- Al3P2N (Cmc21): PBEsol me* 0.35 m_0
- TiSiC₂ (P3m1): PBEsol (remark: doubtful) harmonic mean of the directional hole effective masses 0.698 m_0
- TaScO₄ (P2/c), constrained to the YTaO₄ lattice: r²SCAN+D3(BJ)-ATM calculated band gap 4.13 eV
- ReTe₂ (P3̄m1): LDA (VWN) D(E) averaged from about 0.2 eV below to about 0.2 eV above EF 0.885 states/eV per atom, mean Fermi velocity ⟨vF⟩ 2.701 10⁵ m/s, electron spin polarization in an energy window around EF 38.93 %, maximum site-projected spin moment 0.749 Bohr magnetons
- CuRh (P6̄m2): PBEsol (remark: doubtful) net magnetic moment μ 0.22 μB per atom
- Sn₂NiPtHf₂ (R3m): MACE-MPA-0 (machine-learned potential) Voigt–Reuss–Hill shear modulus 62.15 GPa, Young's modulus E in the Hill approximation 162.1 GPa, elastic tensor component C11 222.1 GPa, elastic tensor component C12 99.95 GPa, elastic tensor component C13 94.31 GPa, elastic tensor component C33 222.7 GPa
- α-cristobalite-like CO₂ (P4₁2₁2): PBEsol me* 0.92 m_0
- CdSbSnI (Pmmn), under an applied pressure of 1 GPa: PBE+D3(BJ) a-axis lattice constant 4.193 Å, b 4.262 Å, cell parameter along the c axis 13.05 Å, density ρ 6.834 g/cm3, average nearest-neighbor distance ⟨dNN⟩ 3.049 Å, shortest bond length from Sn to its first coordination sphere 3.082 Å
- NbP (I4₁md), -0.8% strain applied along the [110] axis: r2SCAN average Poisson strain 0.182 %
- MoZrN₂ (P6̄m2), biaxially strained by +1% in the (0001) plane: PBE D(E) averaged from about 0.2 eV below to about 0.2 eV above EF 0.564 states/eV per atom, mean Fermi velocity ⟨vF⟩ 2.770 10⁵ m/s
- Al₃NiCoIr (P3m1): PET-OMat-S (machine-learned potential) minimum optical phonon frequency ω_min at the Γ point (imaginary modes negative) 146.6 cm^-1
- Al₄NiPt₂Co (Amm2), biaxially strained by +3% in the (001) plane: PET-OMat-S (machine-learned potential) energy relative to the unstrained structure 16.91 meV per atom, mean in-plane stress σ∥ (positive = tensile) 6.804 GPa